Simulation summary

- BaVO3 (R-3m): r2SCAN+D3(BJ) calculated band gap 0.00 eV
- Mn2Ga5 (P4/mbm): HISS calculated band gap 0.00 eV
- CoHfO8Sr4 (Cmmm, #65), neutral oxygen-site vacancy (next to 1 Hf), relative to the pure elements, supercell of 28 atoms: PBEsol (remark: doubtful: the cell isn't fully relaxed) formation energy 3.48 eV
- ordered PbSe0.8Te0.2 (Immm, #71): PBEsol (remark: doubtful: the gap is so narrow that the bands may be inverted) electron effective mass 0.12 electron masses
- AlCNb (P4/nmm, #129): vdW-DF3-opt2 density of states within about 0.4 eV of the Fermi level 0.461 states/eV per atom
- tI32-BaGe3: r2SCAN volume 24.5 Å³ per atom
- IrV3(110) slab (Fm-3m, #225), 6.3 Å thick film: HSE06 work function 4.77 eV
- BiCaClO2(110) slab (P2_1/m, #11), 10.2 Å thick film: MACE-MPA-0 (machine-learned potential) surface energy 0.42 J/m²